Simulation summary

When MnCo3Al2 [P4/mmm, No. 123] is calculated with PBEsol, the net moment is 0.70 μB/atom. We ran SOGGA on γ-TiCu [P4/nmm] (+0.75% shear strain between [110] and [001]) and found that its density of states within about 0.2 eV of the Fermi level is 0.600 states/eV per atom, its mean Fermi velocity is 3.909 10⁵ m/s, its energy relative to the unstrained cell is 0.237 meV/atom and its shear stress is 0.746 GPa. When Ba2Zn7Al [P-4m2, No. 115] is calculated with r²SCAN+D3(BJ) (remark: doubtful: it includes the strain energy of another functional's geometry), the energy of formation is -0.18 eV/atom. When Mg3Cu4Ga [I4/mmm, No. 139] is calculated with PET-OMat-S (machine-learned potential), the energy of formation is -0.12 eV/atom.